Calculated properties

Ga3PAsSb (P3m1), (11-20) surface, 4.1 Å film by DFT (PBEsol) → ionization energy 5.2 eV
orthorhombic Pt2GeSi (Pmc2_1) by DFT (r2SCAN) → density of states within about 0.4 eV of the Fermi level 0.240 states/eV per atom
orthorhombic AlBN2 (Pmc2_1), neutral H interstitial, 64-atom supercell, referenced to the pure elements by DFT (LDA) (remark: doubtful: it includes the strain energy of another functional's geometry) → formation energy 3.0 eV
orthorhombic MgZnO2 (Pmn2_1), Cu atom occupying a Zn lattice site, 1 out of 8 by vdW-DF-C09 → net spin moment of the cell 1 μB, largest spin moment on one atom 0.569 μB
PbGeS3, freestanding sheet by hybrid DFT (HSE06) → ionization energy 6.4 eV
orthorhombic Ti2N2ClBr (Pmm2), freestanding sheet, number of layers: 3 by RPBE (remark: doubtful) → electron affinity 5.4 eV
orthorhombic MoReS2Te2 (Imm2), (110) facet, 5.1 Å thick film by DFT (PBE) → mean distance to the nearest neighbour 2.483 Å, distance between the film's outermost nuclei 3.936 Å, shortest distance between two atoms 2.320 Å
tetragonal TiHfCN (P4mm), P atom occupying a N lattice site (next to 1 Hf and 5 Ti), 1 out of 8 by DFT (PBEsol) → substitution energy 2.9 eV
monoclinic NaCuO2 (C2/m), (100) facet, 5.7 Å thick film by PBE+U (remark: doubtful: it includes the strain energy of another functional's geometry) → surface energy 0.3 J/m2
orthorhombic ZrTiN2 (Pmmn) by DFT (PBEsol) → density of states within about 0.2 eV of the Fermi level 0.334 states/eV per atom
delafossite CuInO2 (R-3m), Co atom occupying an In lattice site, 1 out of 7 by DFT (PBE) → calculated widest gap near the Fermi level 0.291 eV, calculated gap between filled and empty levels 0.102 eV
orthorhombic TlPbI3 (Cmcm) by AM05 → mean electron effective mass 0.33 m_e
orthorhombic AlH3 (Pnnm), (001) facet, 8.6 Å thick film by DFT (PBE) → ionization energy 5.7 eV
ZrPtSi2 (Pmn21) by PET-MAD-S 1.6 (machine-learned potential) → volume 16 Å³/atom
wurtzite ZnO, (10-10) facet, 11.4 Å thick film by DFT (PBEsol) → surface energy 1.3 J/m2
orthorhombic SrBiO2I (Cmcm), (100) facet, 8.8 Å thick film by DFT (PBEsol) → calculated band gap 1.1 eV